* gaseous TaEtCl3⁺, singlet, rearranged, cation of: trichloro(ethyl)tantalum: ωB97X-D3(BJ) d_min(Ta–C) 2.056 Å, d_min(Ta–Cl) 2.210 Å
* gaseous TaEt⁺, quartet, rearranged, cation of: ethyltantalum: ωB97X-D3(BJ) d_min(Ta–C) 2.061 Å